First-principles data

[PET-MAD-S 1.6 (machine-learned potential)] trigonal Ga7 Nb10 (P-31m, #162): lowest optical-branch frequency at the BZ center (negative for an imaginary mode) = 74.50 cm-1
[PBEsol] open-framework Si (Si24), under +3.38% shear between [010] and [100]: strain-induced change in total energy = 3.592 meV per atom, shear stress τ = 1.572 GPa
[non-SCC DFTB (tight binding)] moganite (SiO2) (C2/c, #15), under +3% shear between [010] and [001]: strain-induced change in total energy = 0.012 meV per atom, shear stress τ = 0.017 GPa
[SCAN+rVV10] tetragonal Al1 Co2 Sn1 (P4/mmm, #123), P4/mmm ordered phase, 67% dissimilar pairs: magnetization M = 0.36 μ_B/atom
[SG4] ZrSnPtSe3Te3 (Cm): density of states within about 0.4 eV of the Fermi energy = 0.254 states/eV per atom
[MN15-L] orthorhombic As1 La4 Te3 (Cmmm, #65): density of states within about 0.2 eV of the Fermi energy = 0.479 states/eV per atom
[PET-MAD-S 1.6 (machine-learned potential)] ZnInAsS (R3m), on the lattice of CdInAsS: G_Hill = 22.96 GPa, aggregate Young's modulus Y (VRH) = 57.06 GPa, stiffness matrix element C11 = 65.99 GPa, stiffness matrix element C12 = 25.94 GPa, stiffness matrix element C13 = 15.71 GPa, stiffness matrix element C33 = 86.04 GPa
[BEEF-vdW] hexagonal Ga1 Si1 V2 (P63/mmc, #194): calculated band gap = 0.00 eV
[GW (G0W0 from r2SCAN)] monoclinic C6H9N3S2 (P21, #4), at 0.5 gigapascals: calculated band gap = 3.75 eV
[evGW0@r2SCAN] monoclinic As1 Br1 Te1 (C2/m, #12), keeping the TeAsI lattice: calculated Eg^dir = 1.805 eV
[HSE06] rhombohedral Cd2 Hf1 O6 Ti1 (R3, #146), +3% uniaxial deformation along [0001], cell otherwise fixed: calculated band gap = 4.42 eV
[r²SCAN] rhombohedral Ge5 S1 Se2 Te2 (R-3m, #166), at 1 gigapascals: volumetric change = -1.618 %
[r²SCAN] monoclinic As2 O5 (C2/c, #15): average nearest-neighbor distance at the 6-coordinate As site = 1.947 angstrom
[r²SCAN] Hf2Nb2WC5 (R3m), at 1.5 GPa: density of states within about 0.4 eV of the Fermi energy = 0.275 states/eV per atom
[rev-vdW-DF2] tetragonal Hf1 Ir2 Mg2 Ti1 Zn2 (P-4m2, #115): density of states within about 0.2 eV of the Fermi energy = 0.666 states/eV per atom
[r²SCAN] monoclinic Ga1 I4 In2 Rb1 (P2/m, #10): calculated band gap = 2.09 eV
[BLYP] tetragonal Cu2 Ti3 W1 (P4/mmm, #123): density of states within about 0.2 eV of the Fermi energy = 1.261 states/eV per atom
[PET-OMAD-S (machine-learned potential)] tetragonal CaTiO3, +2.4% uniaxial deformation along [100], cell otherwise fixed: strain-induced change in total energy = 5.439 meV per atom, uniaxial tensile stress (negative in compression) = 6.427 GPa
[evGW@r2SCAN] trigonal Br3 F1 H2 Sc2 (P3m1, #156): calculated band gap = 5.80 eV
[PBEsol] monoclinic Co1 Fe2 Ni3 (Cm, #8): average nearest-neighbor distance at the 8-coordinate Ni site = 2.462 angstrom
[PBEsol] tetragonal Ge2 La1 Pt1 Si1 (I4mm, #107): formation enthalpy = -0.84 eV/atom
[r2SCAN+rVV10] hexagonal Hf1 S1 Te1 (P-6m2, #187): volume per atom = 26.0 Å³/atom
[r2SCAN+D3(BJ)] CCl2F3I (Cmce), +1.2% uniaxial strain along [001]: volume per atom = 21.1 Å³/atom
[PBEsol] 27H-SiC, (0001) plane strained biaxially by -0.5%: calculated band gap = 1.83 eV; vs experiment: unstrained SiC (2H, P63mc): band gap = 3.3 eV (298 K, indirect, approximate)